Calculated properties

Sr2CaRu3O9 (space group P4/mmm, No. 123) by AM05 => net magnetic moment μ 0.34 Bohr magnetons per atom
Ti3Cr3C2N4 (space group P3m1, No. 156) by TPSS (remark: doubtful) => net magnetic moment μ 0.56 Bohr magnetons per atom
Fe5Co3Pd2 (space group P4/mmm) by WC => net magnetic moment μ 1.94 Bohr magnetons per atom
RuTiV2O8 (space group Cm, No. 8) by PBE => net magnetic moment μ 0.02 Bohr magnetons per atom
Co2Pt3PdSi3 (space group Amm2, No. 38), +1.5% strain applied along the [100] axis by PBEsol => net magnetic moment μ 0.22 Bohr magnetons per atom
AgNiO2 (space group R-3m), at 5 GPa by PBE => net magnetic moment μ 0.17 Bohr magnetons per atom
TaVMo2Se8, sheet by HSE03 => net magnetic moment μ 0.17 Bohr magnetons per atom
CoFe (space group Cmmm), +2.25% uniaxial strain along [001], other dimensions held by PBEsol => net magnetic moment μ 2.18 Bohr magnetons per atom [experimental value: unstrained CoFe (Pm-3m): saturation moment per atom = 2.42 μB (ordered alloy)]
Co2PtNi2 (space group R3m, No. 160) by LDA (VWN) => net magnetic moment μ 0.98 Bohr magnetons per atom
CdCoBr4, 2D sheet by r²SCAN => net magnetic moment μ 0.50 Bohr magnetons per atom
MnFe2Ni3 (space group P2/m), -2.25% biaxial strain in the (001) plane by WC => net magnetic moment μ 1.30 Bohr magnetons per atom
HfNbV2Se8 (space group P2/m, No. 10) by revPBE (remark: doubtful: the cells may differ in a second way, such as a distortion that only some of them made, so their differences needn't come from the stated change) => net magnetic moment μ 0.23 Bohr magnetons per atom
Mn2CoF9 (space group P-3m1, No. 164) by r²SCAN => net magnetic moment μ 0.95 Bohr magnetons per atom
WCo2 (space group I4/mmm, No. 139) by PBEsol (remark: doubtful) => net magnetic moment μ 0.07 Bohr magnetons per atom
Mn3Co6Ga2Sb (space group P-3m1, No. 164) by r²SCAN => net magnetic moment μ 1.23 Bohr magnetons per atom
GdPd (space group Cmcm, No. 63), -1.5% strain applied along the [010] axis by LAK => net magnetic moment μ 3.76 Bohr magnetons per atom